Computed values

When LiYRhAs (lithium yttrium rhodium arsenide) (F-43m) is calculated with r2SCAN50, the computed lowest direct bandgap is 2.491 eV. When HgCdTe2 (Cm) is calculated with HSE06 hybrid DFT, the computed lowest direct bandgap is 0.675 eV. We ran DD-r2SCANH on GeBiTe3 (R-3) (+1.5% uniaxial strain along [1-100]) and found that its computed lowest direct bandgap is 0.832 eV. We ran HSE06 hybrid DFT on Al4PAs2Sb (R3m) (+3% uniaxial deformation along [0001], cell otherwise fixed) and found that its computed lowest direct bandgap is 1.202 eV.